* gaseous SiCl3(dmp), name: trichloro(3-dimethylaminopropyl)silane: ωB97X-D3(BJ) C-Si-N bond angle 72 degrees, narrowest Cl–Si–Cl angle 103 degrees, maximum bond angle θ(Cl-Si-Cl) 111 degrees, Cl-Si-N bond angle (min.) 76 degrees, largest Cl–Si–N bond angle 176 degrees